r²SCAN-D4/SMD//B3LYP-D4 gives the oxidative attack of aqueous H2O2, accompanied by the F⁻ ion, on the Si–Ge bond of the SiGe model cluster SiH2(OH)-GeH3 (microsolvated by 3 additional waters, 1 M etchant with its components preassociated, oxidation via a stepwise route) (remark: this method missed its lab check; the change with temperature is unreliable; ωB97M-V's barriers for Ge and SiGe are far above those from measured etch rates) a log10 of the pseudo-first-order Eyring rate constant per bond in s⁻¹ at 80 °C and 1 mol/L preassociated etchant of 5.3.

ωB97M-V/C-PCM//B3LYP-D4 predicts that the aqueous cleavage of the Ge-Ge bond of Ge(GeH3)3-GeH3 (a cluster model of germanium) by HF2⁻ with NH4⁺ (3 further explicit waters, etchant at 1 mol/L, its parts already together, direct path with no adduct) (remark: this method missed its lab check; the change with temperature is unreliable; ωB97M-V's barriers for Ge and SiGe are far above those from measured etch rates) has a log10 of the pseudo-first-order Eyring rate constant per bond in s⁻¹ at 80 °C and 1 mol/L preassociated etchant of -14.7.

r²SCAN-D4/SMD//B3LYP-D4 gives the oxidation of the Si–H bond in the silicon cluster model Si(SiH3)3–H by HO2⁻ in aqueous solution (no additional explicit water molecules, 1 M etchant, stepwise oxidation) (remark: this method missed its lab check; the change with temperature is unreliable; B3LYP-D4 and ωB97M-V disagree, so the saddle may be misplaced; with so few waters the barrier may be far off) a log10 of the Eyring rate constant per bond (s⁻¹) at 80 °C and 1 M etchant of 8.5.

ωB97M-V/C-PCM//B3LYP-D4 predicts that the aqueous oxidation of the Si-Si bond of SiF-Si at a corner of a ten-atom cage cut from silicon and capped with H, as on a (111) face (a cluster model of silicon) by H2O2 with F⁻ (microsolvated by 3 additional waters, 1 M etchant with its components preassociated, oxidation via a stepwise route) (remark: this method missed its lab check; the change with temperature is unreliable) has a log10 of the pseudo-first-order Eyring rate constant per bond in s⁻¹ at 80 °C and 1 mol/L preassociated etchant of 0.6.

r²SCAN-D4/SMD//B3LYP-D4 predicts that Zr-N bond breaking by aqueous HCl etchant on surface-oxidized Zr nitride (surface cluster model Zr(OH)3-NHZr(OH)3) (3 more waters included explicitly, 1 mol dm⁻³ etchant with its components already associated, metal first takes up the new ligand) (remark: this method missed its lab check; the change with temperature is unreliable; the metal has fewer neighbors than in many solids, so may react far more easily than its film; the metal may hold too few waters; ωB97M-V's barriers on metals are below measured ones; forms with a further bridge, which can be much lower, were left out) has a log10 of the pseudo-first-order Eyring rate constant per bond in s⁻¹ at 80 °C and 1 mol/L preassociated etchant of 6.6.

LC-ωPBE-D3(BJ)/SMD//B3LYP-D4 predicts that H3PO4-induced splitting of Sn(OH)3-OSn(OH)3 (SnO2 model cluster) at its Sn–O bond under aqueous conditions (6 additional explicit water molecules, 1 M etchant, pathway in which the metal first binds the incoming group) (remark: this method missed its lab check; the change with temperature is unreliable; the metal has fewer neighbors than in many solids, so may react far more easily than its film; the metal may hold too few waters; ωB97M-V's barriers on metals are below measured ones; forms with a further bridge, which can be much lower, were left out) has a log10 of the Eyring rate constant per bond (s⁻¹) at 80 °C and 1 M etchant of 2.6 and a log10 of the Eyring rate constant per bond (s⁻¹) at 160 °C and 1 M etchant of 4.6.

PBE0-D3(BJ)/SMD//B3LYP-D4 predicts that the SiF3-NHSiF3 + H3PO4 reaction in water (Si–N bond breaking, silicon nitride cluster model) (3 additional explicit water molecules, 1 M etchant, associative mechanism) (remark: this method missed its lab check; the change with temperature is unreliable; ωB97M-V's Si-N barriers are far below those from measured etch rates) has a log10 of the Eyring rate constant per bond (s⁻¹) at 80 °C and 1 M etchant of 6.0 and a log10 of the Eyring rate constant per bond (s⁻¹) at 160 °C and 1 M etchant of 5.9.

ωB97M-V/C-PCM//B3LYP-D4 gives the reaction Si(OH)3-SiH(SiH3)2 + H2O (Si-Si cleavage, aqueous, Si cluster model) (in neat water with 3 additional explicit waters, associative route) (remark: this method missed its lab check; the change with temperature is unreliable) a decadic logarithm of the Eyring–Polanyi rate per bond in s⁻¹ at 80 °C in neat water of -2.3 and a decadic logarithm of the Eyring–Polanyi rate per bond in s⁻¹ at 160 °C in neat water of -1.3.

r²SCAN-D4/SMD//B3LYP-D4 predicts that the aqueous cleavage of the Si-O bond of SiF-O at a corner of the prism Si6O9, on the edge between its two triangles, whose other corners bear H (a cluster model of SiO2) by OH⁻ (3 further explicit waters, etchant at 1 mol/L, associative path) (remark: this method missed its lab check; the change with temperature is unreliable) has a log10 of the Eyring rate constant per bond (s⁻¹) at 80 °C and 1 M etchant of 4.7.

LC-ωPBE-D3(BJ)/SMD//B3LYP-D4 predicts that the aqueous cleavage of the Mo-O bond of MoO2(OH)-OMoO2OH (a cluster model of MoO3) by HF2⁻ (no further explicit waters, etchant at 1 mol/L, a path on which the metal first binds the new group) (remark: this method missed its lab check; the change with temperature is unreliable; another path, with a much lower barrier, may be taken instead; the metal has fewer neighbors than in many solids, so may react far more easily than its film; the metal may hold too few waters; with so few waters the barrier may be far off; ωB97M-V's barriers on metals are below measured ones; forms with a further bridge, which can be much lower, were left out) has a log10 of the Eyring rate constant per bond (s⁻¹) at 80 °C and 1 M etchant of 10.6.

PBE0-D3(BJ)/SMD//B3LYP-D4 predicts that the aqueous cleavage of the Si-As bond of SiF3-AsH2 (a cluster model of arsenic-doped silicon) by HF2⁻ (3 further explicit waters, etchant at 1 mol/L, associative path) (remark: this method missed its lab check; the change with temperature is unreliable; rough, as its top isn't a saddle) has a log10 of the Eyring rate constant per bond (s⁻¹) at 80 °C and 1 M etchant of 6.4.

PBE0-D3(BJ)/SMD//B3LYP-D4 gives Si–Si scission by NH2O⁻(aq) at SiHF-Si in a Si(100) cluster model (edge site, H-terminated Si10 cage) (3 additional explicit water molecules, 1 M etchant, associative mechanism) (remark: this method missed its lab check; the change with temperature is unreliable; another path, with a much lower barrier, may be taken instead) a log10 of the Eyring rate constant per bond (s⁻¹) at 80 °C and 1 M etchant of 5.8.

PBE0-D3(BJ)/SMD//B3LYP-D4 predicts that the aqueous cleavage of the Si-H bond of SiH3-H by OH⁻ with N(CH3)4⁺ (3 extra explicit H2O, [preassociated etchant] = 1 M, associative mechanism) (remark: this method missed its lab check; the change with temperature is unreliable; rough, as its top isn't a saddle) has a log10 of the pseudo-first-order Eyring rate constant per bond in s⁻¹ at 80 °C and 1 mol/L preassociated etchant of 4.8.

PBE0-D3(BJ)/SMD//B3LYP-D4 predicts that Ga–O bond cleavage in GaCl2(H2O)-OGa(OH)2(H2O) (a cluster model of Ga2O3) by H2O2 in aqueous solution with the reagent's O–O bond left intact (3 additional explicit water molecules, 1 M etchant, pathway in which the metal first binds the incoming group) (remark: this method missed its lab check; the change with temperature is unreliable; the metal has fewer neighbors than in many solids, so may react far more easily than its film; the metal may hold too few waters; ωB97M-V's barriers on metals are below measured ones; forms with a further bridge, which can be much lower, were left out) has a log10 of the Eyring rate constant per bond (s⁻¹) at 80 °C and 1 M etchant of 5.5.

r²SCAN-D4/SMD//B3LYP-D4 gives the Si(CH3)(OH)2-NHSiH3 + OH⁻ + N(CH3)4⁺ reaction (aqueous, Si-N cleavage, SiCN cluster model) (3 extra explicit H2O, [preassociated etchant] = 1 M, associative mechanism) (remark: this method missed its lab check; the change with temperature is unreliable; ωB97M-V's Si-N barriers are far below those from measured etch rates) a log10 of the pseudo-first-order Eyring rate constant per bond in s⁻¹ at 80 °C and 1 mol/L preassociated etchant of 3.1.

PBE0-D3(BJ)/SMD//B3LYP-D4 gives the aqueous cleavage of the Si-O bond of Si(OH)3-OCH3 (a cluster model of deposited SiO2) by H3PO4 (3 additional explicit water molecules, 1 M etchant, associative mechanism) (remark: this method missed its lab check; the change with temperature is unreliable) a log10 of the Eyring rate constant per bond (s⁻¹) at 80 °C and 1 M etchant of 1.8 and a log10 of the Eyring rate constant per bond (s⁻¹) at 160 °C and 1 M etchant of 1.8.